Computed values

When a surface Zr atom (bonded to 6 O, and to O of the adsorbate; 1.5 Å below the adsorbate-free surface's top heavy atom) beside intact adsorbed acetic acid on monoclinic ZrO₂(-111) hydroxylated to 4.5 bridged OH groups/nm² (adsorbate coverage of 0.75 per nm²) is calculated with r2SCAN ΔSCF on r2SCAN+rVV10 geometries (remark: its lab check passed, but had no case like this; its calibration, in a metal, may not carry over; at best metastable, as a reacted form is lower; a bond of the surface opens; less sure for a transition metal in a compound), the EB(Zr 3d5/2) (adsorbate-free surface E_vac = 0, calibrated to one experimental line) is 186.21 eV.
We ran HSE06 ΔSCF on r2SCAN+rVV10 geometries on a Zr atom (in C4H14N3Zr; bonded to 3 N, and to 2 O of the surface) of the adsorbed product of the step O-Zr(NMe2)3* + NH3 → O-Zr(NH2)(NMe2)2* + HNMe2 (earlier: Zr(NMe2)4 binds at O-H and loses NMe2 as HNMe2) on α-cristobalite SiO₂(101) with 4.9 Q³ silanols/nm² (adsorbate coverage of 0.61 per nm²) (remark: its lab check passed, but had no case like this; its calibration, in a metal, may not carry over; the product may have lower forms; less sure for a transition metal in a compound) and found that its EB(Zr 3d5/2) (adsorbate-free surface E_vac = 0, calibrated to one experimental line) is 186.24 eV.